{"formula": "lithium–strontium neutral-atom pair in isolation", "case": "lowest electronic state found, positive if the Sr end is positive", "xc": "scalar-relativistic r2SCAN", "dipole moment function μ(R) at R = 2.4 Å [D]": 0.68, "dipole moment function μ(R) at R = 2.6 Å [D]": 0.71, "dipole moment function μ(R) at R = 2.8 Å [D]": -0.01, "dipole moment function μ(R) at R = 3 Å [D]": -0.06}
{"formula": "gaseous Zr(OMe)", "case": "name: methoxozirconium", "xc": "ωB97M-V without VV10//ωB97X-D3(BJ)", "dipole moment μ [D]": 1.23}
{"formula": "gaseous SiMe(OH)", "case": "name: hydroxo(methyl)silicon", "xc": "ωB97M-V without VV10//ωB97X-D3(BJ)", "dipole moment μ [D]": 0.41}
{"formula": "gaseous TaF3Cl", "case": "name: chlorotrifluorotantalum", "xc": "ωB97M-V without VV10//ωB97X-D3(BJ)", "dipole moment μ [D]": 0.28}
{"formula": "phosphorus–iridium neutral-atom pair in isolation", "case": "lowest electronic state found, positive if the Ir end is positive", "xc": "scalar-relativistic r2SCAN", "dipole moment function μ(R) at R = 0.25 Å [D]": -3.28, "dipole moment function μ(R) at R = 0.3 Å [D]": -4.17, "dipole moment function μ(R) at R = 0.35 Å [D]": -3.25, "dipole moment function μ(R) at R = 0.4 Å [D]": -3.02, "dipole moment function μ(R) at R = 0.45 Å [D]": -2.37, "dipole moment function μ(R) at R = 0.5 Å [D]": -1.86}
{"formula": "an isolated pair of neutral N and K atoms", "case": "lowest electronic state found, positive if the K end is positive", "xc": "scalar-relativistic r2SCAN", "dipole moment function μ(R) at R = 0.35 Å [D]": 2.55, "dipole moment function μ(R) at R = 0.4 Å [D]": 1.43, "dipole moment function μ(R) at R = 0.45 Å [D]": 0.13, "dipole moment function μ(R) at R = 0.5 Å [D]": -1.13, "dipole moment function μ(R) at R = 0.6 Å [D]": -1.92, "dipole moment function μ(R) at R = 0.7 Å [D]": -1.31}
{"formula": "gaseous MoO2Cl2(NH3)", "xc": "PBE0-D3(BJ)", "molecular dipole moment [D]": 5.29, "E_HOMO [eV]": -8.72, "calculated frontier orbital energy gap [eV]": 5.40, "zero point energy [kJ mol⁻¹]": 128.3, "standard molar entropy S°_m(298 K) [J/(mol K)]": 389, "harmonic frequency of the strongest IR band [cm^-1]": 1009}
{"formula": "strontium–silver neutral-atom pair in isolation", "case": "lowest electronic state found, positive if the Ag end is positive", "xc": "scalar-relativistic r2SCAN", "dipole moment function μ(R) at R = 2.2 Å [D]": -1.82, "dipole moment function μ(R) at R = 2.4 Å [D]": -2.10, "dipole moment function μ(R) at R = 2.6 Å [D]": -2.44}
{"formula": "gaseous Zn(C2H5)(acac)", "case": "acac: acetylacetonate", "xc": "ωB97X-D3(BJ)", "μ [D]": 3.21}
{"formula": "gaseous Si(SiCl3)Cl2", "case": "name: dichloro(trichlorosilyl)silicon", "xc": "ωB97M-V without VV10//ωB97X-D3(BJ)", "dipole moment μ [D]": 0.71}
{"formula": "gaseous Ge(iPrCp)2", "xc": "PBE0-D3(BJ)", "molecular dipole moment [D]": 0.57, "E_HOMO [eV]": -5.94, "calculated frontier orbital energy gap [eV]": 5.52, "zero point energy [kJ mol⁻¹]": 881.0, "standard molar entropy S°_m(298 K) [J/(mol K)]": 574, "harmonic frequency of the strongest IR band [cm^-1]": 804}
{"formula": "calcium–osmium neutral-atom pair in isolation", "case": "lowest electronic state found, positive if the Os end is positive", "xc": "scalar-relativistic r2SCAN", "dipole moment function μ(R) at R = 2.2 Å [D]": -6.51}
{"formula": "magnesium–strontium neutral-atom pair in isolation", "case": "lowest electronic state found, positive if the Sr end is positive", "xc": "scalar-relativistic r2SCAN", "dipole moment function μ(R) at R = 1.1 Å [D]": 4.80, "dipole moment function μ(R) at R = 1.2 Å [D]": 4.98, "dipole moment function μ(R) at R = 1.3 Å [D]": 4.94, "dipole moment function μ(R) at R = 1.4 Å [D]": 5.02, "dipole moment function μ(R) at R = 1.5 Å [D]": 5.18, "dipole moment function μ(R) at R = 1.6 Å [D]": 5.36}
{"formula": "vanadium–krypton neutral-atom pair in isolation", "case": "lowest electronic state found, positive if the Kr end is positive", "xc": "scalar-relativistic r2SCAN", "dipole moment function μ(R) at R = 2 Å [D]": 1.47, "dipole moment function μ(R) at R = 2.2 Å [D]": 1.89, "dipole moment function μ(R) at R = 2.4 Å [D]": 2.03, "dipole moment function μ(R) at R = 2.6 Å [D]": 1.93, "dipole moment function μ(R) at R = 2.8 Å [D]": 1.67, "dipole moment function μ(R) at R = 3 Å [D]": 1.35}
{"formula": "gaseous [NbEt5]2", "xc": "PBE0-D3(BJ)", "molecular dipole moment [D]": 0.22, "E_HOMO [eV]": -6.62, "calculated frontier orbital energy gap [eV]": 5.12, "zero point energy [kJ mol⁻¹]": 1692.6, "standard molar entropy S°_m(298 K) [J/(mol K)]": 927, "harmonic frequency of the strongest IR band [cm^-1]": 3022}
{"formula": "gaseous CoCl(NH2)", "case": "name: amidochlorocobalt", "xc": "ωB97M-V without VV10//ωB97X-D3(BJ)", "dipole moment μ [D]": 3.30}
{"formula": "gaseous SiF3(hfac)", "case": "hfac: hexafluoroacetylacetonato", "xc": "PBE0-D3(BJ)", "molecular dipole moment [D]": 4.10, "E_HOMO [eV]": -9.31, "calculated frontier orbital energy gap [eV]": 5.47, "zero point energy [kJ mol⁻¹]": 205.4, "standard molar entropy S°_m(298 K) [J/(mol K)]": 533, "harmonic frequency of the strongest IR band [cm^-1]": 1292}
{"formula": "gaseous Sr(NMe2)2", "xc": "PBE0-D3(BJ)", "molecular dipole moment [D]": 4.96, "E_HOMO [eV]": -4.64, "calculated frontier orbital energy gap [eV]": 3.20, "zero point energy [kJ mol⁻¹]": 415.9, "standard molar entropy S°_m(298 K) [J/(mol K)]": 439, "harmonic frequency of the strongest IR band [cm^-1]": 2901}
{"formula": "selenium–cesium neutral-atom pair in isolation", "case": "lowest electronic state found, positive if the Cs end is positive", "xc": "scalar-relativistic r2SCAN", "dipole moment function μ(R) at R = 2.2 Å [D]": 5.33, "dipole moment function μ(R) at R = 2.4 Å [D]": 6.70, "dipole moment function μ(R) at R = 2.6 Å [D]": 7.88}
{"formula": "magnesium–molybdenum neutral-atom pair in isolation", "case": "lowest electronic state found, positive if the Mo end is positive", "xc": "scalar-relativistic r2SCAN", "dipole moment function μ(R) at R = 1.1 Å [D]": 0.36, "dipole moment function μ(R) at R = 1.2 Å [D]": 0.47, "dipole moment function μ(R) at R = 1.3 Å [D]": 0.73, "dipole moment function μ(R) at R = 1.4 Å [D]": 0.92, "dipole moment function μ(R) at R = 1.5 Å [D]": 1.02, "dipole moment function μ(R) at R = 1.6 Å [D]": 0.89}
{"formula": "gaseous CH3Br", "xc": "PBE0-D3(BJ)", "molecular dipole moment [D]": 1.84, "E_HOMO [eV]": -7.93, "calculated frontier orbital energy gap [eV]": 7.49, "zero point energy [kJ mol⁻¹]": 97.7, "standard molar entropy S°_m(298 K) [J/(mol K)]": 246, "harmonic frequency of the strongest IR band [cm^-1]": 1328}
{"formula": "gaseous SiHBrI", "case": "name: bromoiodosilyl radical", "xc": "ωB97M-V without VV10//ωB97X-D3(BJ)", "dipole moment μ [D]": 0.82}
{"formula": "gaseous InI", "case": "name: indium monoiodide", "xc": "ωB97M-V without VV10//ωB97X-D3(BJ)", "dipole moment μ [D]": 3.19}
{"formula": "gaseous Pt(MeCp)(CH2)(CH3)2", "xc": "ωB97X-D3(BJ)", "μ [D]": 1.93}